Calculated properties

We ran ωB97M-V//r²SCAN+rVV10 on ZrCl4 adsorbed on a full inhibitor layer of aniline (bound by aniline + OH* → C6H6N* + H2O; 4.2 per nm²) on amorphous HfO2 with 6.7 OH per nm² (1.19 nm² cell) (remark: not checked against measurements; one patch of a glass that a learned potential made) and found that its adsorption energy of the intact molecule, negative when bound is -0.72 eV.